Simulation summary

compound & system & functional & remark & shortest bond from adsorbate Ru to surface W [Å] \\
\hline
tricarbonyl(1,3-cyclohexadiene)ruthenium adsorbed on bare W(110) & non-dissociative adsorption, θ = 0.88 nm⁻² & rev-vdW-DF2 & at best metastable, as a reacted form is lower in r2SCAN+rVV10 & 2.74 \\